crystal & method & remark & result \\
\hline
2% biaxially tensile-strained free-standing ML 2H-WSe2 containing one Mo_W defect & hybrid DFT (HSE06) & not checked against measurements & neutral formation energy with elemental references body-centred cubic molybdenum and tungsten -0.38 eV \\
V_Se–Cl_Se vacancy–substitution complex, coplanar, in isolated monolayer 2H-MoSe2 & hybrid DFT (HSE06) & not checked against measurements & E^f[D^0] with Cl2 gas and solid Se as reservoirs 3.29 eV \\
Nb on Mo's site beside Cl on S's site in free-standing monolayer 2H-MoS2 & r²SCAN+rVV10 & not checked against measurements & formation energy when neutral (from bcc Nb, Cl2 gas, bcc Mo and α-S) -1.13 eV \\
substitutional Fe on the Mo site next to Te vacancy in freestanding 2H-MoTe2 monolayer & r²SCAN+rVV10 & not checked against measurements & formation energy when neutral (from bcc Fe, bcc Mo and solid Te) 3.43 eV \\
Ni_W–H_ad complex in free-standing monolayer 2H-WS2 & hybrid DFT (HSE06) & a hybrid suits the metal reservoir poorly; not checked against measurements & formation energy when neutral (from fcc Ni, H2 gas and bcc W) 4.28 eV \\
Nb substitutional at the Sn site of freestanding single-layer 1T-SnS2 & r²SCAN+rVV10 & not checked against measurements & formation energy of the neutral defect with respect to body-centered cubic niobium and α-tin -1.15 eV \\
interstitial H inside the layer in free-standing monolayer GaS & hybrid DFT (HSE06) & not checked against measurements & E_form (neutral, from H2 gas) 1.69 eV \\
adatom of F on the Se face of free-standing Janus 2H-WSSe monolayer & hybrid DFT (HSE06) & not checked against measurements & E_form (neutral, from F2 gas) -0.36 eV \\
Cl-site P in free-standing BiOCl single layer & r²SCAN+rVV10 & the same atoms are lower as another defect; not checked against measurements & formation energy when neutral (from black P and Cl2 gas) 4.98 eV \\